Computed values

scandium tantalum oxide ScTaO$_{4}$ [Cmmm] / PBE / lattice parameter a 6.720 Å / lattice constant b 6.940 Å / c 3.137 Å / crystallographic density D$_{x}$ 6.580 g cm⁻³ / avg. NN distance r$_{NN}$ 2.013 Å / minimum distance between any two atoms 1.974 Å